Computed values

Calculations on Zn substituting for Cd in Cd2Sn2AsP3 (C2) (1 in 8) with r2SCAN+rVV10 (remark: doubtful: it includes the strain energy of another functional's geometry) yield a ΔE_sub of -0.24 eV. With MACE-MPA-0 (machine-learned potential), we obtain for a phosphorus-on-sulfur substitution in a sheet of ordered Hf0.5Ti0.5SSe (on 1 of 12 sublattice sites) a ΔE_sub of 1.93 eV.